Computed values

1. free-standing Hf0.5Zr0.5O2 slab (parent phase: polar orthorhombic Pca21, orientation: (101), cation layers: 8), polar axis along c, alternating Hf and Zr planes, 1 NH2⁻ adsorbed on the positive surface and 1 H⁺ on the negative surface per 37 Å² cell: PBEsol on r²SCAN+rVV10 geometries (remark: not checked against measurements; the bare film is only metastable) adsorption energy ΔE_ads of NH3 on the bare slab, normalized per pair of surface charges added (negative if stabilizing) -2.333 eV
2. free-standing ZrO2 slab (parent phase: polar orthorhombic Pca21, orientation: (100), cation layers: 6), c as the polar axis, 2 surface oxygen exchanged one-for-one for NH on each side per 26 Å² cell: r²SCAN on r²SCAN+rVV10 geometries (remark: not checked against measurements; the bare film is only metastable) energy per O-to-NH exchange on the clean film by reaction with NH3 and loss of H2O (products minus reactants) 1.147 eV